formula & symmetry & method & wavenumber ν̃ of the most intense IR line [cm-1] & band strength A of the most intense IR absorption [km/mol] & total IR intensity [km/mol] & maximum polar LO phonon wavenumber [cm-1] \\
\hline
Mg10Si3O14F4 & Pnnm & r2SCAN & 386 & 1779 & 17981 & 1005 \\
Sr₂MnB₂O₆ & No. 12 & r2SCAN+U and HSE06 & 1258 & 2580 & 7904 & 1384 \\
calcium zirconium oxide Ca₂Zr₇O₁₆ & No. 148 & r2SCAN & 346 & 5774 & 29556 & 746 \\
calcium indium selenide CaIn₂Se₄ & No. 66 & r2SCAN+rVV10 and r2SCAN & 158 & 379 & 1717 & 245 \\